DFT results

Crystal	Symmetry	Case	Theory	Calculated VBM–CBM gap [eV]	observed
Ga2AlNP2	P3m1	on the lattice of In2AlNP2	DFT (PBE)	0.00	-
manganese(II) selenide	Cmc2_1	uniaxial [010] strain of +2%	DFT (PBE)	1.56	unstrained MnSe (NaCl type, Fm-3m): band gap = 2.5 eV